Calculated properties

- gaseous GaBr3(thf), name: tribromo(tetrahydrofuran)gallium: G0W0@ωB97X-D3(BJ)//ωB97X-D3(BJ) (remark: not checked against measurements) EB of occupied level 14 (numbered from the HOMO, degenerate levels grouped) 16.4 eV, EB of occupied level 15 (numbered from the HOMO, degenerate levels grouped) 18.3 eV, EB of occupied level 16 (numbered from the HOMO, degenerate levels grouped) 18.6 eV, EB of occupied level 17 (numbered from the HOMO, degenerate levels grouped) 21.0 eV, EB of occupied level 18 (numbered from the HOMO, degenerate levels grouped) 21.1 eV, EB of occupied level 19 (numbered from the HOMO, degenerate levels grouped) 23.3 eV
- gaseous GaH2(NHtBu), name: (tert-butylamido)dihydridogallium: G0W0@ωB97X-D3(BJ)//ωB97X-D3(BJ) (remark: not checked against measurements) EB of occupied level 14 (numbered from the HOMO, degenerate levels grouped) 23.9 eV, EB of occupied level 15 (numbered from the HOMO, degenerate levels grouped) 25.8 eV, EB of occupied level 16 (numbered from the HOMO, degenerate levels grouped) 25.9 eV, EB of occupied level 17 (numbered from the HOMO, degenerate levels grouped) 27.4 eV